Computed values

When CH₄ on unpassivated amorphous Al₂O₃ (molecular adsorbate, areal density 0.90 nm⁻²) is calculated with r²SCAN+rVV10 (remark: one small patch, and a learned potential made the glass), the closest-contact distance between adsorbate C and surface Al atoms not bonded to each other is 2.70 Å and the largest-magnitude change in C-H bond length on adsorption (signed) is 0.010 Å.